Relaxed structures from a DFT study of Mn on Ga's site next to Si on Ga's site in GaN (P63mc)

They can include metastable forms, forms that only their symmetry keeps from distorting, and reference structures, such as a clean host or a free molecule. Many lattices were held, and may come from another functional. Learned potentials proposed many of the starting structures, and made any amorphous part.

A supercell with the defect (76 Ga, 1 Mn, 78 N and 1 Si atoms, net moment 5 μB), relaxed in HSE06:
156
Lattice="11.1438 -2.7574 5.1846 -1.592 -8.2721 10.3692 6.3679 -5.5148 -10.3692" pbc="T T T"
N 7.96 -6.435 -8.411
Ga 6.366 -7.348 -7.781
N 6.362 -7.36 -5.812
N 9.545 -7.355 -5.823
N 12.711 -7.353 -5.823
N 4.765 -4.6 -5.806
Ga 6.354 -9.197 -5.202
Ga 4.772 -6.431 -5.185
Ga 7.957 -6.438 -5.184
Ga 11.134 -6.434 -5.186
N 6.243 -9.259 -3.206
N 9.521 -9.193 -3.231
N 12.726 -9.193 -3.229
N 15.914 -9.194 -3.225
N 7.942 -6.459 -3.226
N 4.773 -6.434 -3.229
N 11.134 -6.437 -3.23
N 3.177 -3.668 -3.229
N 6.367 -3.678 -3.235
Si 4.778 -10.08 -2.598
Ga 7.944 -10.128 -2.588
Ga 11.132 -10.111 -2.597
Ga 14.325 -10.11 -2.595
Ga 6.347 -7.355 -2.581
Ga 9.546 -7.355 -2.588
Ga 12.733 -7.352 -2.594
Ga 15.928 -7.347 -2.587
Ga 4.773 -4.586 -2.595
Ga 7.954 -4.602 -2.597
N 4.779 -9.975 -0.86
N 6.467 -12.917 -0.673
N 7.96 -10.112 -0.645
N 11.143 -10.108 -0.641
N 14.327 -10.12 -0.629
N 9.554 -7.352 -0.636
N 12.735 -7.354 -0.637
N 3.175 -7.337 -0.639
N 6.379 -7.337 -0.639
N 4.781 -4.597 -0.641
N 7.967 -4.589 -0.642
N 11.148 -4.596 -0.643
N 3.195 -1.855 -0.636
Ga 7.972 -11.964 -0.001
Ga 14.348 -11.957 -0.015
Mn 4.78 -11.929 -0.007
Ga 11.159 -11.945 0
Ga 6.366 -9.186 -0.033
Ga 9.55 -9.191 -0.002
Ga 12.735 -9.192 -0.004
Ga 4.778 -6.43 -0.001
Ga 7.968 -6.424 0.001
Ga 11.146 -6.433 0
Ga 14.326 -6.429 0
Ga 3.188 -3.681 0
Ga 6.372 -3.675 -0.002
Ga 1.601 -0.915 -0.003
N 3.199 -9.197 1.923
N 6.359 -9.195 1.923
N 4.779 -6.433 1.95
N 9.567 -3.654 1.944
N 9.554 -14.704 1.951
N 7.975 -11.951 1.956
N 14.455 -12.016 1.98
N 11.18 -11.949 1.956
N 9.555 -9.193 1.953
N 12.751 -9.212 1.953
N 1.59 -6.434 1.959
N 7.966 -6.427 1.953
N 11.148 -6.434 1.955
N 3.186 -3.679 1.957
N 6.373 -3.675 1.953
N 4.78 -11.944 2.06
Ga 6.366 -12.864 2.6
Ga 9.565 -12.867 2.592
Ga 12.754 -12.886 2.599
Ga 4.779 -10.12 2.609
Ga 7.954 -10.114 2.58
Ga 11.147 -10.111 2.594
Ga 14.345 -10.112 2.603
Ga 3.189 -7.36 2.579
Ga 6.371 -7.357 2.58
Ga 9.554 -7.352 2.592
Ga 12.74 -7.357 2.593
Ga 1.592 -4.592 2.591
Ga 4.78 -4.595 2.592
Ga 7.97 -4.584 2.595
Ga 11.146 -4.588 2.596
Ga 3.183 -1.835 2.589
Ga 6.366 -1.837 2.595
N 14.236 -15.674 4.513
N 9.557 -12.865 4.548
N 12.74 -12.869 4.542
N 1.594 -10.105 4.539
N 7.955 -10.11 4.54
N 11.143 -10.111 4.546
N 3.183 -7.354 4.535
N 6.365 -7.361 4.537
N 9.553 -7.356 4.546
N 12.735 -7.353 4.546
N 4.77 -4.598 4.547
N 7.949 -4.612 4.545
N 11.144 -4.594 4.546
N 6.378 -12.876 4.566
N 4.775 -10.098 4.566
N 1.583 -4.59 4.553
Ga 12.729 -14.722 5.183
Ga 4.776 -11.949 5.17
Ga 7.962 -11.949 5.185
Ga 11.148 -11.949 5.184
Ga 14.335 -11.944 5.151
Ga 3.182 -9.188 5.19
Ga 6.368 -9.191 5.191
Ga 9.548 -9.195 5.177
Ga 12.728 -9.185 5.188
Ga 1.597 -6.434 5.175
Ga 4.776 -6.438 5.178
Ga 7.955 -6.439 5.176
Ga 11.144 -6.427 5.179
Ga 3.181 -3.675 5.181
Ga 6.367 -3.677 5.181
Ga 9.542 -3.672 5.181
N 12.73 -14.709 7.14
N 7.959 -11.951 7.144
N 11.147 -11.948 7.139
N 3.178 -9.188 7.143
N 6.371 -9.191 7.148
N 9.55 -9.196 7.133
N 1.6 -6.429 7.122
N 4.777 -6.435 7.135
N 7.957 -6.435 7.133
N 11.145 -6.433 7.135
Ga 9.554 -12.87 7.774
Ga 12.746 -12.87 7.764
Ga 1.581 -10.098 7.783
Ga 4.773 -10.112 7.772
Ga 7.963 -10.111 7.783
Ga 11.141 -10.11 7.779
Ga 3.187 -7.352 7.782
Ga 6.37 -7.35 7.777
Ga 9.552 -7.353 7.752
Ga 0.02 -7.335 7.796
N 4.781 -10.111 9.726
N 7.974 -10.099 9.745
N 11.134 -10.1 9.743
N 3.216 -7.35 9.733
N 9.555 -7.351 9.705
N 6.386 -7.348 9.738
Ga 7.968 -11.946 10.365
Ga 11.144 -11.947 10.362
Ga 3.185 -9.191 10.365
Ga 6.366 -9.192 10.363
Ga 9.554 -9.166 10.374
N 11.13 -11.925 12.311
N 6.364 -9.186 12.309
N 9.554 -9.02 12.377
Ga 7.944 -10.093 12.981
